First-principles data

Ti(0001) with subsurface interstitial N, 1.9 N atoms/nm², lowest-energy site within 2.15 Å below the surface by RPBE on rescaled rev-vdW-DF2 geometries (remark: the same calculation in rev-vdW-DF2 missed its lab check on pure metals; magnetic, but relaxed without spin) => absorption energy (N taken from gaseous NH3 minus 3/2 H2, negative if exothermic) -2.13 eV, energy relative to N on the surface -0.47 eV
Si-terminated hexagonal MoSi$_{2}$(10-11) with subsurface interstitial P, 1.4 P atoms/nm², lowest-energy site within 2.15 Å below the surface by RPBE on rescaled rev-vdW-DF2 geometries (remark: the same calculation in rev-vdW-DF2 missed its lab check on pure metals; a host atom moved far off its site; metastable, as a structure with a displaced host atom lies over 1 eV lower) => absorption energy (P taken from gaseous PH3 minus 3/2 H2, negative if exothermic) 2.84 eV, energy relative to P on the surface 3.80 eV
Mo(111) with subsurface interstitial S, 1.9 sulfur atoms per nm², in the most stable of the sites lying 2.15 to 4.3 Å under the surface by RPBE on rescaled rev-vdW-DF2 geometries (remark: the same calculation in rev-vdW-DF2 missed its lab check on pure metals; metastable, as a structure with a displaced host atom lies over 1 eV lower) => absorption energy (S taken from gaseous H2S minus H2, negative if exothermic) 3.63 eV, energy relative to S on the surface 5.88 eV
H in a subsurface interstice of ferromagnetic Ni(100), 1.8 H atoms/nm², lowest-energy site within 2.15 Å below the surface by rev-vdW-DF2 (remark: this method missed its lab check on pure metals) => absorption energy (H taken from gaseous ½ H2, negative if exothermic) 0.21 eV, energy relative to H on the surface 0.70 eV
subsurface interstitial O under the Sc-terminated ScSi(010) surface, axes c < a < b, 1.7 O atoms/nm², most stable site up to 2.15 Å deep by BEEF-vdW on rescaled rev-vdW-DF2 geometries (remark: the same calculation in rev-vdW-DF2 missed its lab check on pure metals; run without spin, though it may be magnetic) => absorption energy (O taken from gaseous H2O minus H2, negative if exothermic) -0.33 eV, energy relative to O on the surface 1.08 eV
interstitial F in the subsurface region of the Si/Ti-terminated C54 TiSi$_{2}$(131) surface, a < b < c setting, F coverage 1.4 nm⁻², lowest-energy site at 2.15–4.3 Å depth by rev-vdW-DF2 (remark: this method missed its lab check on pure metals; metastable, as a structure with a displaced host atom lies lower) => absorption energy (F taken from gaseous HF minus ½ H2, negative if exothermic) 1.80 eV, energy relative to F on the surface 3.85 eV